First-principles data

1. Mo4Rh8Co3Ni in Cm: vdW-DF-C09 (remark: doubtful: the run may have ended in a false, metastable or unconverged electronic or spin state) spin polarisation near the Fermi level -0.70 %, largest spin moment on one atom 0.184 μB
2. tetragonal Mg2HgZn2Se5 in I-4m2: DFT-r2SCAN lattice constant a 4.144 Å, lattice constant c 29.57 Å, density 5.066 g/cm³, mean distance to the nearest neighbour 2.519 Å